r2SCAN gives H at an interstitial site in CrAlGe in Fdd2 a binding energy for single-H insertion of -0.40 eV, a lattice volume expansion due to a single hydrogen interstitial of -5.1 Å3 and a ΔM_tot of the cell on adding one H atom of 2.96 Bohr magnetons.
r2SCAN gives H at an interstitial site in Al3BO6 in Cm a binding energy for single-H insertion of -2.23 eV, a lattice volume expansion due to a single hydrogen interstitial of 0.2 Å3 and a ΔM_tot of the cell on adding one H atom of 1 Bohr magnetons.
r2SCAN gives H at an interstitial site in GdPdZn in P-62m a binding energy for single-H insertion of 0.23 eV, a lattice volume expansion due to a single hydrogen interstitial of 4.2 Å3 and a ΔM_tot of the cell on adding one H atom of 29.98 Bohr magnetons.
BEEF-vdW predicts that H at an interstitial site in ScCu2Si2 in I4/mmm has a binding energy for single-H insertion of -1.11 eV, a lattice volume expansion due to a single hydrogen interstitial of 2.5 Å3 and a ΔM_tot of the cell on adding one H atom of 0.00 Bohr magnetons.
r2SCAN predicts that interstitial H in Os4AlSi3 in I4/mmm has a binding energy for single-H insertion of -1.20 eV, a lattice volume expansion due to a single hydrogen interstitial of 4.4 Å3 and a ΔM_tot of the cell on adding one H atom of 0.00 Bohr magnetons.
r2SCAN gives interstitial H in Y2Pd6B in Fm-3m a binding energy for single-H insertion of -0.48 eV, a lattice volume expansion due to a single hydrogen interstitial of 3.2 Å3 and a ΔM_tot of the cell on adding one H atom of 0.00 Bohr magnetons.
r2SCAN predicts that interstitial H in PrPd2In in P63/mmc (remark: 4f moments left out) has a binding energy for single-H insertion of 0.30 eV, a lattice volume expansion due to a single hydrogen interstitial of 4.1 Å3 and a ΔM_tot of the cell on adding one H atom of 0.00 Bohr magnetons.
BEEF-vdW gives interstitial H in Ba3Pd8 in R3m a binding energy for single-H insertion of 0.51 eV, a lattice volume expansion due to a single hydrogen interstitial of 3.5 Å3 and a ΔM_tot of the cell on adding one H atom of 0.00 Bohr magnetons.
r2SCAN predicts that H at an interstitial site in NdPt3Si in P4mm (remark: 4f moments left out) has a binding energy for single-H insertion of -0.19 eV, a lattice volume expansion due to a single hydrogen interstitial of 2.6 Å3 and a ΔM_tot of the cell on adding one H atom of 0.00 Bohr magnetons.
r2SCAN predicts that H at an interstitial site in PrScPt in I4/mmm (remark: 4f moments left out) has a binding energy for single-H insertion of 0.85 eV, a lattice volume expansion due to a single hydrogen interstitial of 0.1 Å3 and a ΔM_tot of the cell on adding one H atom of 0.92 Bohr magnetons.
r2SCAN predicts that H at an interstitial site in Zr3Pd5 in P4/nmm has a binding energy for single-H insertion of 1.04 eV, a lattice volume expansion due to a single hydrogen interstitial of 2.4 Å3 and a ΔM_tot of the cell on adding one H atom of 0.00 Bohr magnetons.
r2SCAN predicts that H at an interstitial site in ZrCu2Ge2 in I4/mmm has a binding energy for single-H insertion of -0.98 eV, a lattice volume expansion due to a single hydrogen interstitial of 6.6 Å3 and a ΔM_tot of the cell on adding one H atom of 0.00 Bohr magnetons.
r2SCAN predicts that H at an interstitial site in LaCu2 in P6/mmm has a binding energy for single-H insertion of 0.30 eV, a lattice volume expansion due to a single hydrogen interstitial of 2.7 Å3 and a ΔM_tot of the cell on adding one H atom of 0.00 Bohr magnetons.